First-principles data

We ran DD-PBE0 on HSE06 geometries on Al on La's site in hexagonal La2O3 (P-3m1) (charge +1, spin 1/2, about Cs symmetry, nucleus: La with 7 O at 2.35 to 2.74 Å, 2.74 Å from the atom with the most spin, mean of 2 alike) and found that its Voronoi spin population of the atom is -0.005 electrons.

We ran HSE06 on a silver dopant on a gallium site (Ag_Ga) in beta-gallium oxide (in its lowest form at each charge) (remark: the supercell may bias an open shell's anisotropy; not checked against measurements) and found that its ΔEf (q = +1, EF = E_VBM) at a hydrostatic volume change ΔV/V0 = -1.5% is 79 meV, its ΔEf (q = +1, EF = E_VBM) at a hydrostatic volume change ΔV/V0 = +1.5% is -79 meV, its change in defect formation energy at -2% biaxial strain in the (001) plane for charge state +1, with the Fermi level at the VBM is 127 meV, its change in defect formation energy at +2% biaxial strain in the (001) plane for charge state +1, with the Fermi level at the VBM is -49 meV, its change in defect formation energy at -1% strain under uniaxial stress along [100], charge state +1, Fermi level at the VBM is -17 meV and its change in defect formation energy at +1% strain under uniaxial stress along [100], charge state +1, Fermi level at the VBM is 17 meV.